elemental silicon, sulfur–tin defect pair (S_Si–Sn_Si), charge +1, spin 1/2, about C3v symmetry, nucleus: Sn with 3 Si at 2.53 Å and 1 S at 2.65 Å, part of the defect, 4.03 Å from the atom with the most spin by HSE06 hybrid DFT (remark: probably depends on the cell's size; the isotropic part lacks core polarization) => Fermi contact term of the ¹¹⁹Sn hyperfine interaction -13.8 MHz, ¹¹⁹Sn dipolar hyperfine coupling T (A∥ = a_iso + 2T) -54.1 MHz
initially clean Ta(110) after adsorption of 9.8 O atoms per nm², reaction 1/2 O2(g) → O(surface), 0.92 nm² cell by rev-vdW-DF2//r²SCAN+rVV10 (remark: r2SCAN+rVV10 missed its lab check) => coverage-averaged reaction energy, 0 → this coverage -4.88 eV, average reaction energy from 6.5 per nm² to this coverage -4.61 eV
amorphous gallium-zinc oxide (5:1 Ga:Zn), O atom (bonded to 3 Ga at 1.86 to 1.99 Å), defect-free, quenched sample 5 by LAK on r²SCAN geometries (remark: such values missed their lab check; a learned potential made the glass) => ¹⁷O QCC (C_Q) 5.41 MHz
2H-MoSe2 (P63/mmc), Sr on Mo's site by HSE06 hybrid DFT (remark: a further charge may be stable) => highest stable charge state 0.00 e
Si0.5Ge0.5(100)-(2×1), with one Cl on each dimer atom, O atom (in O3Ru; bonded to Ru, and to Si of the surface) of reacted RuO4 (split into O2Ru (on Ge and Si), O (on Ge and Si) and O (on Si)), coverage 0.82 per nm² by HSE06 ΔSCF on r²SCAN+rVV10 geometries (remark: its lab check passed, but had no case like this; one random arrangement of the alloy; other products may be lower) => binding energy E_b of the oxygen 1s level with respect to the vacuum level of the surface without adsorbates (calibrated to one measured line) 536.14 eV
interstitial O near the interface of amorphous HfO2 on amorphous SiO2, 4.0 Å into the amorphous SiO2 from interface 1, bonded to 2 O at charge +2, bonded to 3 Hf at charge -2, Fermi level at the VBM of amorphous HfO2, against O2 molecules by r2SCAN meta-GGA (remark: one site in one model; the defect moves or rebonds away from this site; not checked against measurements) => E^f (q = 0) 1.40 eV
isolated Mo adatom at the A step of stepped Re(0001) (square microfacet) by DFT (PBEsol) => ΔE(terrace → step foot) -1.091 eV
reaction Ni(iPr-dad)2* → Ni(iPr-dad)* + iPr-dad* on Al/Ni-terminated NiAl(110) precovered with 1.8 CH3CH(CH2)CH3 per nm², 1.64 nm² cell, iPr-dad: 1,4-diisopropyl-1,4-diazabutadiene by r²SCAN+rVV10//rev-vdW-DF2 (remark: the same calculation in rev-vdW-DF2 missed its lab check on clean surfaces' barriers; DFT didn't follow the whole path; the clean surface's value is doubtful) => ΔΔE_TS (covered − clean, each vs. gas phase) 0.23 eV
amorphous In-Zn oxide (In:Zn = 1:5), Zn atom (bonded to 4 O; 2.57 Å from the defect) at interstitial H (charge +1; as a hydroxyl; nearest metals Zn at 2.4 Å, Zn at 2.6 Å, Zn at 2.6 Å, Zn at 2.8 Å and Zn at 2.9 Å) by r2SCAN meta-GGA (remark: such values missed their lab check; a learned potential made the glass; includes a lasting rearrangement of the glass) => ⁶⁷Zn quadrupole coupling constant (C_Q) -8.6 MHz, quadrupolar asymmetry parameter η_Q 0.87
SiH₃SiH₂SiH₂* fragmentation step giving SiH₂SiH₂* + SiH₃* on a CoSi₂(110) slab with an Co/Si mixed termination by harmonic transition-state theory on r²SCAN+rVV10//rev-vdW-DF2 (remark: the same calculation in rev-vdW-DF2 missed its lab check on barriers; a bond is so stretched that an adsorbate may be little more than its pieces; the barrier may be far too high, as the path may not begin at the reactant's lowest pose; no saddle, as the path falls straight to the products) => decadic logarithm of the forward rate coefficient in s⁻¹ at 200 °C 7.4, decadic logarithm of the forward rate coefficient in s⁻¹ at 300 °C 8.3, decadic logarithm of the forward rate coefficient in s⁻¹ at 400 °C 8.9
gas-phase reaction Cu(EtCp) → Cu + EtCp by a collision-limit estimate on CCSD(T)//PBE0-D3(BJ) (remark: not checked against measurements; the program warned about an electronic state) => upper limit of log10 k∞ (k∞ in s⁻¹) at 200 °C -11.0, upper limit of log10 k∞ (k∞ in s⁻¹) at 300 °C -6.2, upper limit of log10 k∞ (k∞ in s⁻¹) at 400 °C -2.8
one S atom on free-standing monolayer H-phase WSe₂ with the closest cross-face pair of Se vacancies by r²SCAN+rVV10 (remark: r2SCAN+rVV10 missed the one such barrier measured; bonds of the sheet break open; only between two bound sites, not for getting free; assumes that the spin changes freely; leaving the opening costs more) => barrier to cross the sheet from the site where it first adsorbs 2.04 eV
aqueous cleavage of the Si-O bond of Si(OH)3-OAs(OH)2 (a cluster model of arsenic-doped oxide) by F⁻ with NH4⁺, 3 further explicit waters, etchant at 1 mol/L, its parts already together, associative path by PBE0-D3(BJ)/SMD//B3LYP-D4 (remark: this method missed its lab check) => reactant-complex free energy at 25 °C, referenced to the free reactants -1.1 kJ mol⁻¹, free energy of the Si–F bond-forming transition state TS1 relative to the isolated reactants at 25 °C 38.0 kJ mol⁻¹, Gibbs free energy change for forming the intermediate adduct from the separated reactants at 25 °C 22.7 kJ mol⁻¹, ΔG‡(TS2) with respect to the separated reactants for Si–O bond scission at 25 °C 45.0 kJ mol⁻¹, relative free energy of the product complex (PC) at 25 °C, with the sum of the isolated reactants set to zero 14.2 kJ mol⁻¹
gaseous CClBrI2, name: bromochlorodiiodomethane by G0W0@ωB97X-D3(BJ)//ωB97X-D3(BJ) => binding energy of occupied level 1, counted from the highest, with levels of like energy grouped 9.6 eV, binding energy of occupied level 2, counted from the highest, with levels of like energy grouped 9.9 eV, binding energy of occupied level 3, counted from the highest, with levels of like energy grouped 10.1 eV, binding energy of occupied level 4, counted from the highest, with levels of like energy grouped 10.6 eV, binding energy of occupied level 5, counted from the highest, with levels of like energy grouped 10.8 eV, binding energy of occupied level 6, counted from the highest, with levels of like energy grouped 11.2 eV
4H-carborundum (P6₃mc, hexagonal), fluorine–scandium defect pair (F_C–Sc_Si), 4H polytype, charge +1, spin 1/2, on the hexagonal site of C and the quasi-cubic site of Si, about Cs symmetry, nucleus: F with 2 Si at 1.88 to 1.89 Å and 1 Sc at 2.12 Å, part of the defect, 2.66 Å from the atom with the most spin by PBEsol on HSE06 geometries (remark: in a test radical the isotropic part was over 25% off the all-electron value) => isotropic ¹⁹F hyperfine coupling constant 838 MHz, ¹⁹F dipolar hyperfine coupling T (A∥ = A_iso + 2T) 76.4 MHz
low-cristobalite SiO₂(101) (single-silanol coverage: 4.9 nm⁻²), band of the umbrella of CH3 bonded to Mo (one mode per cell) at the reacting site after the step O-MoCl4* + AlMe3 → O-MoMeCl3* + AlMe2Cl (earlier: MoCl5 binds at O-H and loses Cl as HCl), 1.6 nm² cell by DFT (PBEsol) (remark: such values missed their lab check in r2SCAN+rVV10; the product may have lower forms) => harmonic frequency 1130 1/cm
amorphous In-Ga-Zn oxide (In:Ga:Zn = 2:3:1), O atom (bonded to 2 Ga and 1 Zn; 3.19 Å from the defect) at an O vacancy (charge +2; the missing O was bonded to 2 Ga and 1 Zn; nearest metals Ga at 1.7 Å, Ga at 2.3 Å, Zn at 2.5 Å, Ga at 3.4 Å and Zn at 3.7 Å) by HSE06 on r²SCAN geometries (remark: such values missed their lab check; a learned potential made the glass; includes a lasting rearrangement of the glass) => ¹⁷O QCC (C_Q) 6.03 MHz
an adlayer of dmap on Al/Cu-terminated η2-CuAl(001) (axes b < c < a), 1.23 nm² cell, dmap: 1-dimethylamino-2-propoxide by rev-vdW-DF2 => work function at a coverage of 3.2 per nm² 3.25 eV, mean Bader partial charge summed over each adsorbate, at 3.2 adsorbates per square nanometer -0.90 e
the reaction MoCp(CO)2(NO)* → MoCp(CO)2* + NO* on Mo(110) precovered with 9.1 CO per nm², 1.75 nm² cell by RPBE//rev-vdW-DF2 (remark: the barrier may be too high, as the path starts above the reactants' lowest state; the saddle has no imaginary mode on a rigid slab; a lower path, on which other bonds change too, may exist; any barrier to entering the layer is left out) => transition-state energy relative to the gas-phase reactant 0.49 eV
the reaction Si2H6* + F* → SiH3SiH2* + HF* on Si-terminated tetragonal WSi2(112) precovered with 14.5 F per nm², 1.24 nm² cell by rev-vdW-DF2 (remark: this method missed its lab check on clean surfaces' barriers; the surface itself rearranges; the layer rearranges into a lower form than its reference; the layer has a lower arrangement that the search missed; the layer rearranges into a higher form than its reference, and a lower one may exist; may include a further rebuilding of the surface) => activation barrier with respect to the separately adsorbed reactants 2.42 eV
monoclinic zirconium(IV) oxide, nitrogen–yttrium defect pair (N_O–Y_Zr), charge +4, at a 3-fold site of O, C1 symmetry, local vibrational mode: the 3rd highest of 3 by HSE06 at r²SCAN's lattice (remark: its lab check passed, but had no case like this; the structure may be metastable in r2SCAN) => harmonic vibrational frequency 928 1/cm
diamond(100)-(2×1), with one H on each dimer atom, etch step (*C)2(*CH)CH + F2(g) → (*C)2CHF + *CHF (F2 breaking the C-C dimer bond), 1.01 nm² cell by ωB97M-V//r²SCAN+rVV10 (remark: not checked against measurements) => reaction energy relative to the separated reactants -2.32 eV, E_rxn at the lowest-energy site found, separated reactants → product -2.86 eV
gas-phase protolysis Sn(N(CH₃)₂)4 + HCOOH → Sn(N(CH₃)₂)3(HCOO) + HN(CH₃)₂ by PBE0-D3(BJ)//ωB97X-D3(BJ) => enthalpy of reaction at 298 K -60.1 kJ mol⁻¹
polar orthorhombic (Pca21) Hf₀.₅Zr₀.₅O₂ with Y on 12.5% of the cation sites and compensating vacancies on 3.12% of the O sites, (111) film at +2% biaxial strain, one quasi-random Hf14Zr14Y4O62 cell, lowest unconstrained path found for polarization reversal in 32 formula units by r2SCAN meta-GGA (remark: not checked against measurements; the polar phase is strongly distorted) => polarization switching barrier 46.8 meV per formula unit
complex of one oxygen vacancy and 2 hydrogen atoms near the a-ZrO₂/a-Al₂O₃ interface, 0.1 Å into the amorphous Al2O3 from interface 1 by HSE06 hybrid DFT (remark: one site in one model; not checked against measurements) => H binding energy, positive when bound, referenced to 2 separate H_i 5.8 Å into a-ZrO₂, E_F at the CBM of a-ZrO₂ -0.46 eV
amorphous In-Ga oxide (In:Ga = 1:1), metal with the most spin at an O vacancy holding one H (charge 0; with one electron trapped on metals) by HSE06 on r²SCAN geometries (remark: not checked against measurements; a learned potential made the glass; this method's Ga and In couplings were 30 to 70% too small in two measured radicals; the isotropic part lacks core polarization; such forms are almost never the stable ones; most sites may ionize in a larger cell) => mean isotropic ⁶⁹Ga HFC over 5 sites where that is Ga 2442 MHz, minimum isotropic hyperfine coupling constant of ⁶⁹Ga over 5 sites where that is Ga 1485 MHz, highest isotropic ⁶⁹Ga hyperfine coupling constant among 5 sites where that is Ga 3627 MHz, 1σ spread of ⁶⁹Ga A_iso over 5 sites where that metal is Ga 862 MHz
atomic S on the Si/Ti-terminated C54-TiSi2(131) surface, axes a < b < c, 1.4 S atoms/nm², most stable site by r²SCAN+rVV10 on rescaled rev-vdW-DF2 geometries (remark: the same calculation in rev-vdW-DF2 missed its lab check on pure metals) => energy of adsorption per S atom from H₂S gas with release of H₂ gas (negative for an exothermic process) -2.40 eV
gallium mononitride, iron–nitrogen defect pair (Fe_Ga–Nᵢ), charge +1, spin 5/2, about C1 symmetry, nucleus: Ga with 4 N at 1.93 to 1.96 Å, 3.17 Å from the atom with the most spin by PBEsol on HSE06 geometries (remark: a state with opposed spins is lower; not HSE06's ground state) => e²qQ/h for ⁶⁹Ga 4.25 MHz, spin density integrated over the atom's Voronoi cell 0.011 electrons
intermediate in the formation of PtH₂F₄ and HF from PtHF₅ and H₂ by vapor-phase protonolysis, triplet, whose only reacting bonds are the old Pt-F and the new H-F by ωB97M-V//ωB97X-D3(BJ) (remark: not checked against measurements; a species has a lower, rearranged form; strong spin-orbit coupling is left out) => enthalpy change from the free reactants at 298 K -150.1 kJ mol⁻¹
PbTiO₃ in its perovskite form, (110) film at 0% biaxial strain, space group P1, pseudocubic axes a ≤ b, single domain at 0 K and fixed strain by DFT (PBEsol) (remark: the same calculation in r2SCAN+rVV10 missed its lab check; the cell is polar, so this may be a frozen ferroelectric's response) => smallest eigenvalue of the static dielectric tensor 27.9, median eigenvalue of the static permittivity tensor ε_s 123, max. principal static k-value 271
gallium monoarsenide, carbon–silicon defect pair (C_As–Si_Ga), charge 0, C3v symmetry, local vibrational mode: the 3rd highest of 4, 2-fold degenerate by r2SCAN meta-GGA => kinetic energy distribution (KED) fraction for the Si atom in the defect 0.79, KE(As)/KE(mode) for As at 2.46 Å from defect Si (maximum over 3 such atoms) 0.04, fraction of the mode's kinetic energy on an As atom 2.46 Å from the defect's Si (2nd largest fraction among 3 such atoms) 0.04, fraction of the mode's kinetic energy on an As atom 2.46 Å from the defect's Si (3rd largest fraction among 3 such atoms) 0.04, kinetic energy distribution (KED) fraction for the C atom in the defect 0.03
defect complex of N_O and H near the interface of amorphous Al₂O₃ on amorphous InGa₃Zn₂O₈, 2.5 Å into the amorphous InGa3Zn2O8 from interface 1 by HSE06 hybrid DFT (remark: one site in one model; a metastable level; the glass itself may hold the carrier; the passivant doesn't stay bonded at the defect; includes a wider rearrangement of the stack; this method missed its lab check) => thermodynamic charge-state transition energy (+1/0) measured from the valence band top of amorphous InGa₃Zn₂O₈ 0.88 eV